{"compound": "Al4 As3 P1 Si4", "space_group": "Cm, monoclinic", "method": "r²SCAN+D3(BJ)", "ΔH_f [eV/atom]": -0.35}
{"compound": "vanadium aluminum antimonide V6AlSb", "space_group": "Pm-3, cubic", "method": "r2SCAN", "DOS near E_F (about ±0.2 eV) [states/eV per atom]": 1.542}
{"compound": "ordered CsCl0.25Br0.75", "space_group": "Pm-3m, cubic", "method": "vdW-DF2", "ΔH_f [eV/atom]": -2.13}
{"compound": "PbBrI", "space_group": "R-3m", "system": "at 3 GPa", "method": "rVV10", "remark": "without LO-TO splitting", "highest phonon wavenumber at q = 0 (without LO–TO splitting) [cm^-1]": 152}